Computed values

rutile TiO2 (P42/mnm, No. 136), nearest-neighbor V_{O}–Mg_{Ti} pair, charge -1, spin 1/2, about C1 symmetry, nucleus: Ti with 6 O at 1.92 to 2.00 Å, 3.58 Å from the atom with the most spin, mean of 2 alike / PBEsol on HSE06 geometries (remark: hardly checked against measurements for such a metal; much of the isotropic part may be the PAW potential's error; the orbital term is left out, and may be large) / isotropic ⁴⁷Ti hyperfine coupling a: -0.17 MHz